Crystal	Symmetry	Case	Theory	Remark	Result
MgCd2Zn3Se6	P31m, trigonal	+1.2% strain applied along the [1-100] axis	HSE06@PBE	-	calculated electronic band gap 2.1 eV
SrTi2HfO6	P4/mmm, tetragonal	-	SevenNet-l3i5 (machine-learned potential)	-	heat of formation -2.7 eV/atom
Cd2LaTaN4	I-4m2, tetragonal	-	MACE-MPA-0 (machine-learned potential)	without LO-TO splitting	top zone-centre optical mode 604 1/cm
GaIn5N6	Cm	-	PET-MAD-S 1.6 (machine-learned potential)	-	heat of formation -0.2 eV/atom
TiF2Br2	Cmmm, orthorhombic	-	LDA	-	atomic volume 23 Å3/atom
AlBNP	P-6m2	+1.5% biaxial strain in the (0001) plane, other dimensions held	PET-OMat-S+D3(BJ) (machine-learned potential)	-	softest optical mode frequency at q = 0 (negative if unstable) 45.10 1/cm
GePbC2	P-6m2, hexagonal	-	rev-vdW-DF2	-	atomic volume 18 Å3/atom
CuPt-ordered Ga2AsSb	R3m	-2% uniaxial strain along [1-100]	GGA-PBE	-	unit cell dimension a 4.180 Å; c-axis length 20.82 Å; ρ 5.247 g/cm^3; nearest-neighbor distance averaged over all atoms 2.531 Å; shortest Ga–X distance (X in the first shell) 2.487 Å; longest Ga–neighbour distance in the first coordination sphere 2.689 Å
ordered Sn0.5Ge0.5N	Ima2, orthorhombic	(001) biaxial strain, ε_∥ = -2.25%, ε_⊥ = 0	r²SCAN	-	calculated minimum direct energy gap 1.583 eV
Zr3Ge3N8	R-3m	-	PET-OMat-S (machine-learned potential)	-	atomic volume 12 Å3/atom
Sr2ZrTiO6	Fm-3m, cubic	-	MACE-MPA-0+D3(BJ) (machine-learned potential)	-	atomic volume 13 Å3/atom
InGa4Al3Sb8	R3m	-	r²SCAN	-	calculated electronic band gap 0.4 eV